Calculated properties

a Ga vacancy with added 3 H near the interface of amorphous Al2O3 on amorphous InGaZnO4, 2.2 Å into the amorphous InGaZnO4 from interface 1 by r2SCAN (remark: one site in one model; the glass itself may hold the carrier; the passivant doesn't stay bonded at the defect; the defect moves or rebonds away from this site; includes a wider rearrangement of the stack; its depth differs with its charge; the same calculation in HSE06 missed its lab check) → +2/0 trap level above the valence band edge of amorphous InGaZnO$_4$ 0.43 eV
V_O with added S near the a-SiO$_2$/a-InGaZnO$_4$ interface, in the amorphous InGaZnO$_4$, 6.4 Å away from interface 1 by r2SCAN (remark: one site in one model; the glass itself may hold the carrier; the passivant doesn't stay bonded at the defect; includes a wider rearrangement of the stack; an unsure charge correction; the same calculation in HSE06 missed its lab check) → +6/+4 trap level above the valence band edge of amorphous InGaZnO$_4$ 0.88 eV